First-principles data

process ZnHCl(g) + e⁻ → ZnCl(g) + H⁺(g) + 2e⁻ | B2GP-PLYP-D3(BJ)//ωB97X-D3(BJ) (remark: not checked against measurements) | thermochemical onset at 0 K: 16.86 eV